First-principles data

| Compound | Method | Remark | Reaction energy (electronic) [eV] | Reaction Gibbs energy at 200 °C with all gaseous species at partial pressures of 1 bar [eV] | Reaction Gibbs energy at 300 °C with all gaseous species at partial pressures of 1 bar [eV] | Reaction Gibbs energy at 400 °C with all gaseous species at partial pressures of 1 bar [eV] |
|---|---|---|---|---|---|---|
| reaction 4/3 AlH3(N(CH3)3)(g) + MoBr4(g) → Mo(s) + 4/3 AlBr3(g) + 4/3 N(CH3)3(g) + 2 H2(g) | optB88-vdW//rev-vdW-DF2 | this method missed its lab check, putting depositions too far uphill | -2.88 | -4.24 | -4.51 | -4.77 |
| reaction RuCp2(g) + 1/3 (CH3)3CNH2(g) → Ru(s) + 2 CpH(g) + 1/3 CH3CCH(g) + 1/3 HCN(g) | rev-vdW-DF2 | this method missed its lab check, putting depositions too far uphill | 1.85 | 0.50 | 0.25 | 0.01 |